Simulation summary

According to rev-vdW-DF2, the reaction Cu(hfac)* + H* → Cu* + Hhfac* on Al/Cu-terminated θ-CuAl2(101) (Hhfac: hexafluoroacetylacetone (enol), hfac: hexafluoroacetylacetonate) (remark: the saddle is only one stage's, and another may be higher; a lower path, on which other bonds change too, may exist; the barrier may be far too high, as the path may not begin at the reactant's lowest pose; DFT didn't follow the whole path) has a Cu-C bond length in the transition state (breaking bond) of 2.29 Å, a d(O–H) at the transition state for the incipient bond of 1.38 Å, a ν‡ (magnitude of the imaginary frequency, fixed slab) of 1316 cm^-1, a net Bader charge on the adsorbate in the activated complex of -3.17 e and a ΔZPE‡ (forward) of -0.07 eV.